According to vdW-DF, tetragonal Al₂Ru₄NbTi (No. 123) has a computed bandgap energy of 0.00 eV.

According to r2SCAN+D4, MgSr2TeO6 (P4/mmm) (at 2 GPa) has a computed bandgap energy of 0.00 eV.

At the rev-vdW-DF2 level, trigonal Ge₂SbAsS₅ (No. 156) shows a computed bandgap energy of 0.49 eV.

At the PBEsol level, CoNiSi4 (R-3m) (+2% uniaxial strain along [11-20]) shows a computed bandgap energy of 0.00 eV.

According to PBEsol, K2Br3 (R-3c) (at 4 GPa) has a computed bandgap energy of 0.00 eV.

According to r2SCAN, monoclinic WSnO₅ (No. 9) (uniaxial [010] strain of -2%) has a computed bandgap energy of 1.85 eV.

According to PBE, brookite (TiO₂) (uniaxial [001] strain of -3%) has a computed bandgap energy of 2.29 eV. In the lab, unstrained TiO2 (brookite, Pbca) shows a band gap of 3.0 eV.

At the PBEsol level, hexagonal MoNiP₂ (No. 194) (uniaxial [0001] strain of -1.2%) shows a computed bandgap energy of 0.00 eV.

According to rev-vdW-DF2, cubic In₂SiF₆ (No. 225) has a computed bandgap energy of 3.76 eV.

At the r2SCAN level, trigonal In₉MgLa₂ (No. 164) (-3% equibiaxial strain in (0001)) shows a computed bandgap energy of 0.00 eV.

According to r2SCAN, a sheet of Ge2TeSe has a computed bandgap energy of 1.03 eV.

According to B3LYP, tetragonal ZrSi₅N₈ (No. 82) has a computed bandgap energy of 5.23 eV.